Computed values

| crystal | symmetry | system | method | remark | result |
|---|---|---|---|---|---|
| Nb8AsP7 | Cmm2 | +0.8% biaxial strain in the (010) plane | r2SCAN meta-GGA | - | lattice parameter a 6.755 angstrom; lattice constant b 6.679 angstrom; lattice parameter c 11.57 angstrom; D_calc 6.583 g/cm3; ⟨dNN⟩ 2.551 angstrom; minimum first-shell distance around P 2.543 angstrom |
| AlAs4B3 | R3m | at 4 GPa | HSE06 hybrid DFT | - | computed min. direct gap 1.681 eV |
| BaCaPb2Zn2 | P-3m1 | - | r2SCAN meta-GGA | - | mean atomic volume 28.6 Å^3/atom |
| TaNb2Hg6In3 | Cmmm | - | BEEF-vdW | - | density of states within about 0.4 eV of the Fermi energy 0.589 states/eV per atom |
| Ba3In4O9 | R32 | - | r2SCAN meta-GGA | - | electron band mass 0.27 m0 |
| CuInSn | P63mc | - | AM05 | - | formation energy from the elements 0.05 eV per atom |
| HfZr3O8 | P2/m | - | DD-PBE0 | - | computed min. direct gap 5.743 eV |
| CuCdAlSe3 | Cm | - | r2SCAN meta-GGA | - | electron band mass 0.12 m0 |
| HfW | P4/nmm | - | DFT (PBEsol) | - | minimum optical phonon frequency ω_min at the Γ point (imaginary modes negative) 95.96 1/cm; phonon-limited basal-plane resistivity at 300 K 30.63 μΩ-cm; c-axis resistivity due to electron-phonon scattering at 300 K 62.28 μΩ-cm; dimensionless electron–phonon coupling λel-ph 1.077; mean free path le of conduction electrons at 300 K 2.476 nm |
| CaCu2Ni | R3m | - | SOGGA | - | mean atomic volume 17.0 Å^3/atom |
| Al3Ba | Pmmm | - | LDA+SOC | doubtful | ⟨vF⟩ 7.557 10⁵ m/s |
| BaGeZn | P63/mmc | - | HSE06 hybrid DFT | - | minimum optical phonon frequency ω_min at the Γ point (imaginary modes negative) 65.27 1/cm |
| Au4PdSn3 | Pmm2 | - | DFT-LDA | doubtful: it relaxed to a cell whose proportions differ from the given one's by over 8% | mean atomic volume 20.6 Å^3/atom |
| C3Hf3Ta2V | P3m1 | - | PET-OMAD-S (machine-learned potential) | - | modulus of rigidity (Hill average) 92.37 GPa; Young's modulus E in the Hill approximation 235.0 GPa; C11 335.5 GPa; C12 84.98 GPa; C13 92.01 GPa; C33 336.7 GPa |
| SnF4 | I41md | - | HSEsol+SOC | - | computed Eg 5.30 eV |
| La2HfZrO7 | Cm | - | r2SCAN meta-GGA | - | Zr–neighbour distance averaged over the 4 closest atoms 1.996 angstrom; Hf–neighbour distance averaged over the 4 closest atoms 1.984 angstrom |